Simulation summary

Al3GaN4 (space group Pm-3m), neutral Al vacancy, 32-atom cell
functional: PBE
remark: doubtful: the moment doesn't fit the electron count, so bands are partly filled on this k-mesh
total spin moment per cell: 0.594 Bohr magnetons
highest spin magnetic moment among all atomic sites: 0.019 Bohr magnetons

La$_4$Ti$_3$O$_{12}$ (space group R-3), neutral Ti on the La site (9-fold site), 38-atom supercell
functional: PBE
total spin moment per cell: 1 Bohr magnetons
highest spin magnetic moment among all atomic sites: 0.352 Bohr magnetons

TiSnS4 (space group P-3m1), Cl substituting for S (next to 3 Ti), 1 in 16
functional: LDA
remark: doubtful
total spin moment per cell: 0.000 Bohr magnetons
highest spin magnetic moment among all atomic sites: 0.000 Bohr magnetons

ordered Zr$_{0.5}$Ti$_{0.5}$N (space group R-3m), vanadium-for-Ti substitution, with 25% vanadium
functional: LDA
remark: doubtful
total spin moment per cell: 0.000 Bohr magnetons

LiCoMnO4 (space group Imma), Fe substituting for Mn, 1 in 4
functional: PBE
total spin moment per cell: 11 Bohr magnetons
highest spin magnetic moment among all atomic sites: 2.475 Bohr magnetons

ordered Cd$_{0.75}$Hg$_{0.25}$Te (space group R3m), Sb-for-Te substitution (site 4 of 4), sublattice concentration 1/16
functional: r2SCAN+rVV10
remark: doubtful
total spin moment per cell: 0.498 Bohr magnetons
highest spin magnetic moment among all atomic sites: 0.077 Bohr magnetons

vacancy-ordered double perovskite rubidium hexabromotellurate, neutral Br vacancy, 36-atom supercell
functional: PBE
total spin moment per cell: 1 Bohr magnetons
highest spin magnetic moment among all atomic sites: 0.278 Bohr magnetons

L-antimony(III) oxyfluoride (space group Pnma), neutral Sb vacancy, 24-atom supercell
functional: PBE+D3(BJ)
total spin moment per cell: 1 Bohr magnetons
highest spin magnetic moment among all atomic sites: 0.126 Bohr magnetons

Mg$_3$Al$_2$O$_6$ (space group R3m), N-for-O substitution (site 1 of 6), with 5.56% nitrogen
functional: PBEsol
total spin moment per cell: 1 Bohr magnetons
highest spin magnetic moment among all atomic sites: 0.495 Bohr magnetons

Y$_3$ScIn$_4$Al$_4$N$_{12}$ (space group P3m1), neutral In vacancy (site 1 of 2), 24-atom supercell
functional: PBEsol
remark: doubtful: the moment doesn't fit the electron count, so bands are partly filled on this k-mesh
total spin moment per cell: 2.375 Bohr magnetons
highest spin magnetic moment among all atomic sites: 0.256 Bohr magnetons

cubic potassium tantalate, neutral native Ta interstitial, 40-atom supercell
functional: TPSS
remark: doubtful: the moment doesn't fit the electron count, so bands are partly filled on this k-mesh
total spin moment per cell: 1.962 Bohr magnetons
highest spin magnetic moment among all atomic sites: 1.084 Bohr magnetons

orthorhombic perovskite barium metaplumbate, neutral O vacancy (5-fold site), 30-atom supercell
functional: PBE+D3(BJ)
remark: doubtful
total spin moment per cell: 0.294 Bohr magnetons
highest spin magnetic moment among all atomic sites: 0.060 Bohr magnetons